First-principles data

Compound, Symmetry, Case, Functional, Calculated minimum direct band gap [eV]
Hg2Cd3Se4Te, Imm2, -, HSE06, 0.572
C6H4F8N2O6, P-1, +1.6% biaxial strain in the (100) plane, r2SCAN+rVV10, 4.859